Computed values

| formula | symmetry | system | functional | remark | result | observed |
|---|---|---|---|---|---|---|
| Ac2SnAt2 | - | As substituting for Sn in a sheet, 1 in 7 | r2SCAN | doubtful: the k-mesh, or the interpolation on it, may be too coarse | total spin moment m_s of the cell 0.494 μ_B; maximum spin magnetic moment on a single atom 0.014 μ_B | - |
| Rh7Pt | Immm | - | PET-OMat-S (machine-learned potential) | - | average volume per atom 14.2 A^3/atom | - |
| Ni₄CoAu₂In₃ | Pm | - | optB88-vdW | - | density of states within about 0.4 eV of the Fermi energy 0.850 states/eV per atom; spin polarization P close to the Fermi level -31.66 %; maximum spin magnetic moment on a single atom 1.560 μ_B | - |
| Mg₁₅Rh₃Cu₂Hg | C2/m | - | HSE06 | - | average volume per atom 19.5 A^3/atom | - |
| Au₄In₂Sb | R3̄m | (112̄0) face, slab thickness = 3.6 Å | PBEsol | - | surface energy γ 0.62 J/m^2 | - |
| Ta₄Cr₃C₇ | R3 | F replacing C (site 3 of 3), x_F = 14.3% | PBEsol+DMFT | - | maximum PM-phase persistent d-shell moment 1.138 μ_B; largest unscreened (instantaneous) d-shell local moment 2.250 μ_B | - |
| cubic CdSe | F4̄3m | (110) face, slab thickness = 6.5 Å | LDA | - | conduction band minimum below the vacuum level 4.25 eV | CdSe (P63mc): electron affinity = 4.95 eV (approximate value) |
| NaCl-type SnAs | - | - | PBEsol | - | E_f -0.10 eV/atom | - |
| YSi2 | - | (10-11) film, about 8 Å thick, with Ge for the outermost Si | r2SCAN | doubtful | density of states within about 0.2 eV of the Fermi energy 0.328 states/eV per atom | - |
| Na₄RuH₆ | R3̄c | Rh replacing Ru, sublattice concentration 1/4 | MACE-MPA-0+D3(BJ) (machine-learned potential) | - | energy of substitution -0.13 eV | - |
| HfAuAl | P6̄m2 | (112̄0) face, slab thickness = 11.0 Å | HSE06 | - | density of states within about 0.2 eV of the Fermi energy 0.488 states/eV per atom | - |
| In₆AlP₆As | R3m | - | r2SCAN | - | cell parameter a 4.152 Å; lattice constant c 71.30 Å | - |
| LiHoSe₂ | R3̄m | - | PBEsol+SOC | - | maximum spin magnetic moment on a single atom 3.573 μ_B; maximum absolute site-resolved orbital moment m_orb 3.521 μ_B | - |
| Ti2IrRh | Cmcm | (001) surface, 4.3 Å film | BEEF-vdW | doubtful: it includes the strain energy of another functional's geometry | surface energy γ 2.00 J/m^2 | - |
| SrCa₂Ir | Cmcm | neutral Sr-on-Ca antisite defect, simulation box of 24 atoms | r2SCAN | - | average outward displacement of the defect's nearest neighbors 0.040 Å; maximum atomic displacement in the host lattice 0.057 Å | - |
| InAsF₆ | R3̄ | (112̄0) face, slab thickness = 11.4 Å | HSE06 | - | calculated energy gap 5.38 eV | - |